DFT results

According to r²SCAN, Ti2Fe3 in No. 139 has a shortest Fe–Fe bond length of 2.48 angstrom and a d_NN(Ti–Fe) of 2.57 angstrom.
According to r²SCAN, Ag5Al3 in P-1 has a d_NN(Ag–Al) of 2.71 angstrom.
According to r²SCAN, NbPt3 in P21/m has a d_NN(Nb–Pt) of 2.73 angstrom and a shortest Pt–Pt bond length of 2.77 angstrom.
At the r²SCAN level, Ni9Ga2Ge in No. 123 shows a d_NN(Ni–Ga) of 2.50 angstrom, a d_NN(Ni–Ge) of 2.50 angstrom and a shortest Ni–Ni bond length of 2.50 angstrom.
According to r²SCAN, Sm2B4O9 in No. 2 has a d_NN(B–O) of 1.36 angstrom and a d_NN(Sm–O) of 2.31 angstrom.
At the r²SCAN level, ScFePd4Ga2 in No. 123 shows a d_NN(Fe–Pd) of 2.64 angstrom, a d_NN(Pd–Ga) of 2.64 angstrom and a d_NN(Sc–Pd) of 2.74 angstrom.
At the r2SCAN+U level, K2CePuO4 in No. 10 shows a d_NN(Pu–O) of 2.39 angstrom, a d_NN(Ce–O) of 2.42 angstrom and a d_NN(K–O) of 2.82 angstrom.
According to r2SCAN+rVV10, Nd3Au3Bi4 in No. 220 has a d_NN(Au–Bi) of 2.88 angstrom and a d_NN(Nd–Au) of 3.13 angstrom.
According to r2SCAN+rVV10, PaOSCl in No. 160 has a d_NN(Pa–O) of 2.21 angstrom, a d_NN(Pa–S) of 2.75 angstrom and a d_NN(O–Cl) of 2.85 angstrom.
According to r²SCAN, Hf2Mn3Ir in R-3m has a shortest Mn–Mn bond length of 2.54 angstrom, a d_NN(Mn–Ir) of 2.59 angstrom and a d_NN(Hf–Ir) of 2.98 angstrom.
At the r²SCAN level, Y3InO6 in R-3 shows a d_NN(In–O) of 2.16 angstrom and a d_NN(Y–O) of 2.22 angstrom.
At the r2SCAN+rVV10 level, C20H22CdN8O6 in No. 2 shows a d_NN(C–H) of 1.08 angstrom, a d_NN(C–N) of 1.17 angstrom, a d_NN(O–N) of 1.23 angstrom, a d_NN(C–O) of 1.25 angstrom and a d_NN(Cd–N) of 2.26 angstrom.
At the r2SCAN+rVV10 level, U2SnS6 in No. 12 shows a d_NN(U–S) of 2.61 angstrom and a d_NN(Sn–S) of 2.80 angstrom.
At the r2SCAN+rVV10 level, C2H3N in No. 14 shows a d_NN(C–H) of 1.09 angstrom and a d_NN(C–N) of 1.16 angstrom.
According to r²SCAN, Au2MnSn in No. 123 has a shortest Au–Au bond length of 2.78 angstrom, a d_NN(Au–Mn) of 2.84 angstrom and a d_NN(Au–Sn) of 3.00 angstrom.
According to r²SCAN, BaCu2Se3 in No. 11 has a d_NN(Cu–Se) of 2.34 angstrom and a d_NN(Ba–Se) of 3.31 angstrom.
According to r2SCAN+rVV10, SrScInBr6 in P-31c has a d_NN(Sc–Br) of 2.66 angstrom, a d_NN(Sr–Br) of 3.03 angstrom and a d_NN(In–Br) of 3.23 angstrom.
According to r²SCAN, FeRh9Ir2 in No. 123 has a d_NN(Fe–Rh) of 2.68 angstrom, a shortest Rh–Rh bond length of 2.68 angstrom and a d_NN(Rh–Ir) of 2.69 angstrom.
At the r²SCAN level, LaPd9Bi2 in No. 123 shows a shortest Pd–Pd bond length of 2.86 angstrom, a d_NN(Pd–Bi) of 2.88 angstrom and a d_NN(La–Pd) of 2.94 angstrom.
According to r²SCAN, La2Pt3Al4Ge in No. 115 has a d_NN(Pt–Al) of 2.46 angstrom, a d_NN(Al–Ge) of 2.59 angstrom and a d_NN(La–Al) of 3.31 angstrom.
At the r²SCAN level, Cu2Au3Zn2 in No. 12 shows a shortest Cu–Cu bond length of 2.54 angstrom, a d_NN(Cu–Zn) of 2.56 angstrom and a d_NN(Cu–Au) of 2.62 angstrom.
According to r²SCAN, GaCmTeO6 in No. 163 has a d_NN(Te–O) of 1.93 angstrom, a d_NN(Ga–O) of 1.98 angstrom and a closest curium–oxygen separation of 2.39 angstrom.
According to r²SCAN, Rh2IrPt6 in P-1 has a shortest Pt–Pt bond length of 2.73 angstrom, a d_NN(Ir–Pt) of 2.74 angstrom and a d_NN(Rh–Pt) of 2.75 angstrom.
According to r²SCAN, Tl2Ni3PtS6 in No. 164 has a d_NN(Ni–S) of 2.21 angstrom, a d_NN(Pt–S) of 2.38 angstrom and a d_NN(Tl–Ni) of 2.98 angstrom.
According to r²SCAN, Mg2AgGa9 in No. 123 has a d_NN(Ag–Ga) of 2.91 angstrom, a shortest Ga–Ga bond length of 2.91 angstrom and a d_NN(Mg–Ga) of 2.91 angstrom.
At the r²SCAN level, Sc2RhCu in No. 225 shows a d_NN(Sc–Cu) of 2.79 angstrom and a d_NN(Sc–Rh) of 2.79 angstrom.
At the r2SCAN+rVV10 level, Tl2Ag2ThTe4 in No. 12 shows a d_NN(Ag–Te) of 2.82 angstrom, a d_NN(Th–Te) of 3.14 angstrom and a d_NN(Tl–Te) of 3.39 angstrom.
At the r²SCAN level, YPdGa4 in No. 63 shows a d_NN(Pd–Ga) of 2.45 angstrom, a shortest Ga–Ga bond length of 2.64 angstrom and a d_NN(Y–Ga) of 2.84 angstrom.
At the r²SCAN level, Ba2Sr4Ca in C2/m shows a shortest Sr–Sr bond length of 3.93 angstrom and a d_NN(Ba–Ca) of 4.07 angstrom.
According to r2SCAN+rVV10, Ba2Ag4SnBi3 in No. 115 has a d_NN(Ag–Bi) of 2.81 angstrom, a d_NN(Ag–Sn) of 2.89 angstrom and a d_NN(Ba–Bi) of 3.67 angstrom.
According to r²SCAN, SrPdAg in No. 63 has a d_NN(Pd–Ag) of 2.82 angstrom and a d_NN(Sr–Pd) of 3.00 angstrom.
At the r2SCAN+rVV10 level, CsCuInBr6 in No. 1 shows a d_NN(Cu–Br) of 2.44 angstrom, a d_NN(In–Br) of 2.57 angstrom and a d_NN(Cs–Br) of 3.60 angstrom.